Computed values

With DFT-PBEsol, we obtain for Y₂ZrIn₂ (Immm, #71) a B_0 of 69 GPa. With Stillinger-Weber (force field), we obtain for Zn5S2Te3 (I-4m2) a B_0 of 77 GPa. With DFT-r2SCAN, we obtain for HgSiF₆ (R3̄, #148) a B_0 of 32 GPa. With MACE-MPA-0+D3(BJ) (machine-learned potential), we obtain for CuInSTe (I2₁2₁2₁, #24) a B_0 of 57 GPa. Calculations on ordered Ge₀.₇₅Sn₀.₂₅O₂ (P2/m, #10) with PET-OMAD-S (machine-learned potential) yield a B_0 of 216 GPa. With HISS, we obtain for RbKH2I4 (I222) a B_0 of 9 GPa. Calculations on Cu₂HgSiSTeSe₂ (Cm, #8) with DFT-PBEsol yield a B_0 of 68 GPa. Calculations on Sr₂CaO₃ (P3̄m1, #164) with PET-OMat-S (machine-learned potential) yield a B_0 of 89 GPa.